First-principles data

1. non-crystalline In–Ga–Zn oxide with [In]:[Ga]:[Zn] = 1:2:1, Zn atom (neighbours O at 1.88, 1.90, 1.94 and 2.20 Å; nearest metal Ga at 2.83 Å; 3.06 Å from the defect) at interstitial H (charge +1; as a hydroxyl; nearest metals Ga at 2.4 Å, Ga at 2.8 Å, Ga at 2.8 Å, Zn at 2.8 Å and Ga at 2.9 Å): r2SCAN (remark: not checked against measurements; a learned potential made the glass; includes a lasting rearrangement of the glass; without the cell's charged background, about 0.2 eV higher per unit of positive charge; with the core hole its sign may differ) initial-state Zn 1s binding-energy shift (relative to its element's mean in the defect-free film) -0.36 eV, initial-state Zn 1s binding-energy shift (relative to the same atom without the defect) -0.54 eV
2. cubic SrTiO3 (Pm-3m), Sc on Ti's site, with the pure elements as reservoirs: HSE06 (remark: a hybrid suits this metal reservoir poorly; not checked against measurements) formation energy with Fermi level in mid gap 0.64 eV, most stable charge with Fermi level in mid gap -1 e, formation energy with Fermi level at valence band top (charge +1) 1.39 eV, formation energy with Fermi level at valence band top (charge -1) 2.31 eV
3. Sc- and W-codoped o-HfO₂ (Pca2₁), Sc at 6.25% and W at 3.12% of the cation sublattice, unstressed, one Hf₂₉Sc₂WO₆₄ SQS, uniform polarization inversion, polar → tetragonal → reversed polar: r2SCAN (remark: the same calculation in r2SCAN+rVV10 missed its lab check; real films switch at far lower fields) intrinsic coercive field from the path's steepest slope (forward) 17.2 MV/cm, intrinsic coercive field from the path's steepest slope (backward) 16.3 MV/cm
4. elementary step SiI₂OC(CH₃)(CHC(CH₃)(O))(ads) → SiIOC(CH₃)(CHC(CH₃)(O))(ads) + I(ads) on ScSi(010) with Sc/Si termination, indexed with axes c < a < b: optB88-vdW//rev-vdW-DF2 (remark: the same calculation in rev-vdW-DF2 missed its lab check; further bonds break past the saddle) activation barrier from the adsorbed reactant 0.12 eV
5. elementary step Pt(CH₂CHCH₂)₂* → Pt(CH₂CHCH₂)(CH₂CHCH)* + H* on the Si-precovered (15.8 per nm²) Si-terminated PtSi(011) surface, axes b < a < c, slab area 1.58 × 10⁻¹⁴ cm² per cell: rev-vdW-DF2 (remark: this method missed its lab check on clean surfaces' barriers; the surface itself rearranges; the layer rearranges into a higher form than its reference, and a lower one may exist; the search may have missed a lower arrangement of the layer; it binds differently on the clean surface) energy of the transition state less that on the clean surface, both relative to the gas 1.40 eV
6. reaction HF + Ge(GeH₃)(OGeH₃)₃ → GeF(OGeH₃)₃ + GeH₄ in aqueous solution, pure water as a continuum only, non-dissociated solutes at 1 mol/L: PBE0-D3(BJ)/SMD//B3LYP-D4 (remark: checked against only a few measurements; the continuum hydrates HF too weakly) Gibbs energy of reaction at 25 °C -27.2 kJ/mol
7. the aqueous cleavage of the Si-N bond of Si(NH2)(OH)2-N(SiH3)2 (a cluster model of silicon nitride) by two HF, 3 further explicit waters, etchant at 1 mol/L, its parts already together, associative path: ωB97M-V/SMD//B3LYP-D4 (remark: this method missed its lab check; probably overstates the barrier, as another protonated group would leave first; ωB97M-V's Si-N barriers are far below those from measured etch rates) gas-phase electronic part of the Gibbs energy barrier at 25 °C 0.6 kJ/mol, continuum solvation part of the Gibbs energy barrier at 25 °C 39.5 kJ/mol, zero-point part of the Gibbs energy barrier at 25 °C -9.2 kJ/mol, thermal enthalpy part of the Gibbs energy barrier at 25 °C -6.4 kJ/mol, entropic (-TΔS) part of the Gibbs energy barrier at 25 °C 14.6 kJ/mol
8. rhombohedral Bi2Se3 (R-3m), Mg on Bi's site: DD-RSH-CAM (remark: this method missed its lab check) highest stable charge 0.00 e, lowest stable charge -1 e
9. α-Ti (P63/mmc), Nb on Ti's site next to a vacancy of Ti, in the lowest form on its migration path: PBEsol (remark: a rival form or path lies close; this method missed its lab check) lowest principal value of the elastic dipole (positive if it expands the crystal) -4.6 eV, middle principal value of the elastic dipole (positive if it expands the crystal) -4.6 eV, highest principal value of the elastic dipole (positive if it expands the crystal) -3.6 eV
10. hydroxylated wurtzite ZnO(0001) surface with a bridging OH density of 5.6 nm⁻², reaction O-Ga(NMe2)2* + H2O → O-Ga(NMe2)(OH)* + HNMe2 (co-reactant's ligand exchange; following O-H* + Ga(NMe2)3 → O-Ga(NMe2)2* + HNMe2; the grafted Ga is bonded to one O and one OH of the surface), slab model with a 1.08 nm² lateral cell: r2SCAN+rVV10 (remark: the polar slab has an unscreened field) Bader charge of the reacting Ga atom at the transition state 1.85 e, Bader charge of the reacting N atom at the transition state -1.21 e, Bader charge of the reacting O atom at the transition state -1.23 e, Bader charge of the reacting H atom at the transition state 0.56 e
11. 4H-CSi, nearest-neighbor Be_Si–Ti_Si pair, 4H polytype, charge -1, spin 1/2, on the hexagonal site of Si and the quasi-cubic site of Si, about C1 symmetry, nucleus: Si with 4 C at 1.86 to 1.90 Å, 1.86 Å from the atom with the most spin, the highest in isotropic coupling's size of 3 such: HSE06 (remark: the isotropic part lacks core polarization) isotropic ²⁹Si hyperfine coupling a 27.5 MHz, axial ²⁹Si hyperfine coupling b (A∥ = a + 2b) -0.88 MHz
12. amorphous InGaO_x (In/Ga = 2/1), In atom (bonded to 6 O; 3.17 Å from the defect) at interstitial H (charge -1; as H on metal; nearest metals In at 1.9 Å, In at 2.3 Å, Ga at 3.0 Å, Ga at 3.1 Å and In at 3.2 Å): HSE06 on r2SCAN geometries (remark: such values missed their lab check, which had only other elements; a learned potential made the glass; usually not the lowest form at this charge) quadrupole coupling C_Q of ¹¹⁵In 217 MHz
13. bare Ru(0001), band of the scissor of CH2 bonded to C and three Ru (one mode per cell) at the reacting site after the step ZnEt2 → ZnEt* + Et*, 1.0 nm² cell: rev-vdW-DF2 (remark: such values missed their lab check in r2SCAN+rVV10; the product may have lower forms) harmonic wavenumber 1147 cm-1
14. surface reaction Hf(NH₂)I₃_ads → Hf(NH)I₃_ads + H_ads on HfN(100), Hf/N termination: harmonic transition-state theory on RPBE//rev-vdW-DF2 log10 of the forward rate constant in s⁻¹ (200 °C) -0.2, log10 of the forward rate constant in s⁻¹ (300 °C) 2.1, log10 of the forward rate constant in s⁻¹ (400 °C) 3.8, log10 of the backward rate constant in s⁻¹ (300 °C, per site at unit coverages) -3.3
15. tetragonal rutile O₂Sn, point defect In_Sn, charge +1, spin 1, about C2v symmetry, nucleus: Sn with 6 O at 2.04 to 2.07 Å, 4.76 Å from the atom with the most spin, mean of 2 alike: PBEsol on HSE06 geometries (remark: not a gapped ground state in this method; the isotropic part lacks core polarization) isotropic ¹¹⁹Sn hyperfine coupling a 14.7 MHz, axial ¹¹⁹Sn hyperfine coupling b (A∥ = a + 2b) 0.16 MHz
16. one adsorbed copper atom at a step with a triangular microfacet (B type) on the (0001) surface of zinc: RPBE energy at the step's foot relative to the terrace -0.909 eV